When an O atom (bonded to 2 In and 1 Ga; 3.00 Å from the defect) at an O vacancy (charge +2; the missing O was bonded to 2 In and 1 Ga; nearest metals Ga at 2.4 Å, In at 2.4 Å, In at 2.4 Å, Zn at 3.0 Å and In at 3.6 Å) in amorphous In-Ga-Zn oxide (In:Ga:Zn = 1:2:1) is calculated with r²SCAN (remark: not checked against measurements; a learned potential made the glass; without the cell's charged background, about 0.2 eV higher per unit of positive charge; with the core hole its sign may differ), the initial-state contribution to the O 1s binding energy shift from the average over O atoms in the defect-free film is 0.11 eV and the initial-state chemical shift of the O 1s XPS binding energy from the same atom's defect-free value is 0.41 eV. When the 11 O atoms (those within 4 Å of the defect) at an O vacancy holding one H (charge -1; as H on metal; the missing O was bonded to 1 In and 3 Zn; nearest metals Zn at 1.7 Å, Zn at 1.9 Å, Zn at 2.0 Å, In at 2.4 Å and Zn at 3.6 Å) in amorphous oxide with a metal composition of In:Ga:Zn = 1:1:4 is calculated with r²SCAN (remark: not checked against measurements; a learned potential made the glass; it may ionize in a larger cell; metals trap two of the electrons, and in HSE06 such forms are almost never as stable as charge +1; includes a lasting rearrangement of the glass; without the cell's charged background, about 0.2 eV higher per unit of positive charge), the initial-state contribution to the mean oxygen 1s binding-energy shift from the same atoms in the absence of the defect is -0.17 eV. When an O atom (neighbours Ga at 1.85 Å (which has 4 O), In at 2.10 Å (5 O), In at 2.16 Å (5 O)) in amorphous oxide of In and Ga in the atomic ratio 1:2 (sample 5, generated by quenching, no defect introduced) is calculated with LAK ΔSCF on r²SCAN geometries (remark: not checked against measurements; a learned potential made the glass), the core-electron binding energy shift ΔCEBE of O 1s from the O mean in the defect-free film is 0.27 eV. We ran rev-vdW-DF2 on SiH3Cl adsorbed on Ni-terminated δ-Ni2Si(100) (axes b < a < c) precovered with 5.7 CO per nm² (1.05 nm² cell) (remark: this method missed its lab check on clean surfaces; the layer rearranges into a higher form than its reference, and a lower one may exist; it may split as it lands) and found that its Ead (negative = bound) is -1.38 eV and its E_ads − E_ads(clean surface), positive if weaker is 0.46 eV. When a free-standing (001) film of 6 cation layers cut from monoclinic (P21/c) HfO2 (2×1 cell, bare, doped with 1 Ta for Hf and 1 N for O per 53 Å² cell, dopants in the middle layers) is calculated with r²SCAN+rVV10 (remark: not checked against measurements), the dissolution energy of monoclinic TaON in the host, releasing monoclinic HfO2 is 0.548 eV per Ta and the abs. change in face-to-face E_vac offset (doped vs. undoped) is 0.23 eV. We ran TASK on nitrogen substituting for oxygen near the interface of amorphous HfO2 on amorphous InGaZn4O7 (a-InGaZn4O7 side, 4.0 Å from interface 2, local coordination 1 Ga + 2 Zn) (remark: one site in one model; a metastable level in HSE06; not converged with the cell's size; the same calculation in HSE06 missed its lab check) and found that its defect level (+2/+1) above EV of a-InGaZn4O7 is 1.18 eV. We ran r²SCAN+rVV10 on the etch step (*N)SiF3 + HF(g) → *NH + SiF4(g) (HF breaking the last Si-N back bond; once the site has reacted with 2 HF) on β-Si3N4(0001) with 6.0 F and 6.0 NH per nm² (1.50 nm² cell) and found that its length of the new nitrogen–hydrogen bond in the reaction product is 1.01 Å. We ran DFT-LDA on a (001) superlattice of anatase TiO2 and HfO2 (2 and 1 cation planes in turn, stress-free, space group C2/c, the ideal anatase cell's axes a ≤ b) (remark: the same calculation in PBEsol on the r2SCAN+rVV10 structure missed its lab check) and found that its high-frequency dielectric constant along a is 5.81, its ion-clamped dielectric constant along b is 5.81 and its high-frequency dielectric constant along c is 5.29. When the reaction Ga-O + HBr → Ga-Br + H-O of one molecule with one Ga-O bond in amorphous-phase Ga2O3 (one bond chosen as representative, 2.01 Å long, coordination 6 O at the attacked Ga and 3 Ga at the leaving O, angles to the bond at that O 107° and 131°) is calculated with PBE0-D3(BJ) on r²SCAN+rVV10 geometries (remark: a learned potential made the glass; the molecule falls apart with no barrier), the theoretical Eg(Γ) of the product cell is 4.53 eV. When decomposition of adsorbed Zn(C2H5)2 to adsorbed Zn(C2H5) and adsorbed C2H5 on the Pt(111) surface is calculated with optB88-vdW//rev-vdW-DF2 (remark: this method puts whole depositions too far uphill), the reaction energy with each species adsorbed separately is -1.31 eV. When the pre-reaction complex of the gas-phase addition WOCl4 + HCOOH → W(HCOO)(OH)Cl4 (S = 0) is calculated with r²SCAN-D4//ωB97X-D3(BJ) (remark: not checked against measurements), the H_rel (298 K, separated reactants as zero) is -68.2 kJ/mol. When Sr on Hf's site next to Y on Hf's site in HfZrO4 (Pc) (polar orthorhombic phase, Hf and Zr in alternate (001) planes, charge 0, spin 1/2, about C1 symmetry, nucleus: Y with 8 O at 2.11 to 2.53 Å, part of the defect, 4.35 Å from the atom with the most spin) is calculated with PBEsol on HSE06 geometries (remark: a lower, rearranged state exists; the isotropic part lacks core polarization), the ⁸⁹Y Fermi contact coupling a_iso is 0.13 MHz and the ⁸⁹Y uniaxial hyperfine constant (A∥ − a_iso)/2 is -0.55 MHz.